Formula; Theory; Remark; Reaction energy relative to isolated adsorbed species, without coadsorbate interactions [eV]
elementary step cyclo[C(C(CH)(CH2))CCHC(CH2)CHCH]* -> cyclo[C(C(C)(CH2))CCHC(CH2)CHCH]* + H* on the Ru(10-15) surface; r2SCAN+rVV10//rev-vdW-DF2; not checked against measurements; -0.20